Computed values

Q: What does ωB97M-V//r2SCAN+rVV10 give for the reaction Hf(C2H5)2* + F* + Zn(C2H5)2(g) → Hf(C2H5)3* + ZnF(C2H5)(g) at a top Hf atom (originally bonded to 6 F) on HfF4(100) slab (1.52 nm² supercell) (remark: not checked against measurements)?
A: The reaction energy of the ligand's uptake is 1.73 eV.

Task: estimate the LAK on r2SCAN geometries result for an In atom (bonded to 6 O at 2.16 to 2.23 Å) in amorphous indium-zinc oxide (1:3 In:Zn) (pristine, quenched model 2) (remark: such values missed their lab check, which had only other elements; a learned potential made the glass).
Answer: quadrupole coupling C_Q of ¹¹⁵In -112 MHz

Q: What does B2GP-PLYP-D3(BJ)//ωB97X-D3(BJ) give for the dipolar dissociation (DD) channel e⁻ + SF3Cl → F⁻ + [SF2Cl]⁺ + e⁻ (gas phase) (remark: not checked against measurements)?
A: The thermochemical threshold energy at 0 K is 8.42 eV.

Q: What does r2SCAN with HSE06 band edges give for an interstitial Si atom (Si_{i}) in diamond-cubic germanium (space group #227) (atoms exchanged with reservoirs of the pure elements) (remark: an unsure finite-size correction; a lower state may be missing; not checked against measurements)?
A: The formation energy with Fermi level in mid gap is 4.02 eV and the most stable charge with Fermi level in mid gap is 0.00 e.

Q: What does transition-state theory on PBEsol with r2SCAN+rVV10's prefactor give for a single Ir adatom on Ir(111) under 1.5% biaxial tensile strain (remark: not checked against measurements)?
A: The rate per path of hopping in the easiest direction (25 °C) is 1200 s⁻¹, the rate per path of hopping in the easiest direction (100 °C) is 94000 s⁻¹, the rate per path of hopping in the easiest direction (250 °C) is 1.3e+07 s⁻¹ and the rate per path of hopping in the easiest direction (400 °C) is 2.1e+08 s⁻¹.

Task: estimate the scalar-relativistic CCSD(T) result for an isolated pair of neutral Co and Cd atoms (lowest electronic state found, relative to the separate atoms) (remark: not checked against measurements).
Answer: interaction energy (0.8 Å apart) 357.7 eV, interaction energy (0.9 Å apart) 226.4 eV, interaction energy (1 Å apart) 146.8 eV, interaction energy (1.1 Å apart) 95.90 eV, interaction energy (1.2 Å apart) 62.79 eV and interaction energy (1.5 Å apart) 18.04 eV

Q: What does r2SCAN + harmonic transition-state theory give for V_O near the SiO2/Si0.5Ge0.5(001) interface, Si0.5Ge0.5 strained to Si (0.9 Å into the Si0.5Ge0.5 from interface 1, total charge +1, reaction: Si-H-Si → Si-Si + H on a nearby anion) (remark: one path at one site in one model; only H's modes are counted; no tunnelling; not checked against measurements)?
A: The kinetic isotope effect on the forward rate, hydrogen over deuterium (at 125 °C) is 1.7, the kinetic isotope effect on the forward rate, hydrogen over deuterium (at 400 °C) is 1.5, the kinetic isotope effect on the reverse rate, hydrogen over deuterium (at 125 °C) is 5.5 and the kinetic isotope effect on the reverse rate, hydrogen over deuterium (at 400 °C) is 2.8.

Task: estimate the r2SCAN with HSE06 band edges result for interstitial Cu in HfZrO4 (space group P21) (an ordered alloy, with the pure elements as reservoirs) (remark: a lower state may be missing; not checked against measurements).
Answer: formation energy with Fermi level in mid gap 3.27 eV and most stable charge with Fermi level in mid gap 1 e

Q: What does transition-state theory on ωB97M-V//r2SCAN+rVV10 give for methoxo(methyl)bis(methylcyclopentadienyl)hafnium adsorbed on a full inhibitor layer of acetylacetone (enol) (bound by Hacac + NH2* → C5H7O2* + NH3; 3.4 per nm²) on amorphous Si3N4 with 4.3 NH2 and 4.3 NH per nm² (1.16 nm² cell, gas at 10 Pa) (remark: not checked against measurements; one patch of a glass that a learned potential made; the slab has a lower form; with estimated vibrations)?
A: The log10 of the equilibrium fractional coverage by the intact molecule, ignoring reactions (250 °C) is -6.9.

Task: estimate the r2SCAN+rVV10 result for a neutral Sn atom on Si's site in 2×1-reconstructed, hydrogen-passivated silicon (001) surface under +1.5% epitaxial strain (cell area 2.44 nm²) (remark: this method missed its lab check).
Answer: segregation energy from the ninth atomic layer to the top atomic layer (negative if favourable) -0.08 eV, segregation energy from the ninth atomic layer to the second atomic layer (negative if favourable) -0.19 eV, segregation energy from the ninth atomic layer to the third atomic layer (between the dimer rows) (negative if favourable) -0.31 eV, segregation energy from the ninth atomic layer to the third atomic layer (under a dimer row) (negative if favourable) 0.12 eV, segregation energy from the ninth atomic layer to the fourth atomic layer (between the dimer rows) (negative if favourable) -0.22 eV and segregation energy from the ninth atomic layer to the fourth atomic layer (under a dimer row) (negative if favourable) 0.17 eV

Q: What does rev-vdW-DF2 on r2SCAN+rVV10 geometries give for one Xe atom in SiOCN glass (H atomic fraction 11%, model stoichiometry Si40O40N18C10H14) (lowest-energy site in one cell, centered 2.82 Å from the nearest atom of the pristine glass, shortest contact Xe–H 2.84 Å) (remark: not checked against measurements; the glass is a bond-switching model)?
A: The solution energy (from the free gas, negative if bound) is -0.14 eV.

Task: estimate the B2GP-PLYP-D3(BJ)//ωB97X-D3(BJ) result for Br atom elimination from IrClBr3 upon gas-phase electron capture to leave the IrClBr2⁻ anion (remark: not checked against measurements; a ground state's spin is unsure).
Answer: thermochemical threshold energy at 0 K -1.36 eV